| Formula | Symmetry | Case | Method | Density of states within about 0.2 eV of the Fermi level [states/eV per atom] |
|---|---|---|---|---|
| VHfNbC3 | #156 | (11-20) slab, slab thickness = 9.4 Å | r²SCAN+rVV10+SOC | 0.422 |
| BaZnGa | #194 | - | rev-vdW-DF2 | 0.830 |